DFT results

We ran r²SCAN on IrLaRb₃O₆ (C2) and found that its crystal density is 5.72 g/cm^3, its formation energy ΔE_cp relative to the most competing phases is 155 meV atom⁻¹ and its cohesive energy per atom is 4.47 eV atom⁻¹.

We ran r²SCAN on ZnCdK₂P₂ (Pmmn) and found that its crystal density is 3.39 g/cm^3, its formation energy ΔE_cp relative to the most competing phases is 11 meV atom⁻¹ and its cohesive energy per atom is 2.37 eV atom⁻¹.

When Bi₃SbS₆ (P2₁/m) is calculated with r2SCAN+rVV10, the crystal density is 6.06 g/cm^3, the formation energy ΔE_cp relative to the most competing phases is 24 meV atom⁻¹ and the cohesive energy per atom is 3.29 eV atom⁻¹.

When BeZn₂Se₃ (Cmc2₁) is calculated with r²SCAN, the crystal density is 5.03 g/cm^3, the formation energy ΔE_cp relative to the most competing phases is 11 meV atom⁻¹ and the cohesive energy per atom is 3.26 eV atom⁻¹.

We ran r²SCAN on AlNa₃K₃O₄F (P6₃mc) and found that its crystal density is 2.73 g/cm^3 and its cohesive energy per atom is 3.82 eV atom⁻¹.

We ran r²SCAN on ZnLa₂O₄ (I4/mmm) and found that its crystal density is 6.60 g/cm^3, its formation energy ΔE_cp relative to the most competing phases is 69 meV atom⁻¹ and its cohesive energy per atom is 5.99 eV atom⁻¹.

When AlSiNTe2 (P3m1) is calculated with r2SCAN+rVV10, the crystal density is 4.15 g/cm^3, the formation energy ΔE_cp relative to the most competing phases is 476 meV atom⁻¹ and the cohesive energy per atom is 3.95 eV atom⁻¹.

When Sn₂RuZr₆ (P6̄2m) is calculated with r²SCAN, the crystal density is 7.47 g/cm^3, the formation energy ΔE_cp relative to the most competing phases is 29 meV atom⁻¹, the cohesive energy per atom is 5.72 eV atom⁻¹ and the D(E_F) is 1.13 per eV per atom.

When Pt₂FeW (P4/mmm) is calculated with r²SCAN, the crystal density is 17.98 g/cm^3, the formation energy ΔE_cp relative to the most competing phases is 185 meV atom⁻¹, the cohesive energy per atom is 6.10 eV atom⁻¹ and the D(E_F) is 0.63 per eV per atom.

We ran r²SCAN on Cd₄Cs₅As₂Te₂I₃ (P4/mmm) and found that its crystal density is 5.06 g/cm^3.

We ran PBEsol on ScS (P63/mmc) and found that its crystal density is 3.68 g/cm^3, its formation energy ΔE_cp relative to the most competing phases is 66 meV atom⁻¹ and its D(E_F) is 0.61 per eV per atom. In experiments on ScS (Fm-3m), the density is 3.66 g/cm³ (x-ray).

When Bi₃AsO₆ (P1̄) is calculated with r²SCAN, the crystal density is 7.33 g/cm^3 and the cohesive energy per atom is 3.97 eV atom⁻¹.

We ran HSE06 on U₈PtSr₇Ba₁₆O₄₈ (I4/mmm) and found that its crystal density is 6.71 g/cm^3 and its formation energy ΔE_cp relative to the most competing phases is 81 meV atom⁻¹.

When Pt₇YO₁₅F (R3) is calculated with B3LYP, the crystal density is 11.09 g/cm^3 and the formation energy ΔE_cp relative to the most competing phases is 227 meV atom⁻¹.

When ZnSbAsO₆ (P4₂nm) is calculated with r2SCAN+rVV10, the crystal density is 6.40 g/cm^3, the formation energy ΔE_cp relative to the most competing phases is 52 meV atom⁻¹ and the cohesive energy per atom is 4.26 eV atom⁻¹.

When Zn₂Ag₄Br₃Cl₅ (P4̄3m) is calculated with r²SCAN, the crystal density is 4.78 g/cm^3, the formation energy ΔE_cp relative to the most competing phases is 33 meV atom⁻¹ and the cohesive energy per atom is 2.61 eV atom⁻¹.